Computed values

compound & space group & system & method & remark & result \\
\hline
NbCoGe & F$\bar{4}$3m & - & hybrid DFT (HSE06) & doubtful: it includes the strain energy of another functional's geometry & E$_{f}$ -0.44 eV per atom \\
InAl3As2Sb2 & P3m1 & (11-20) surface, 4.2 Å film & DFT (r2SCAN) & - & CBM depth below vacuum 3.68 eV \\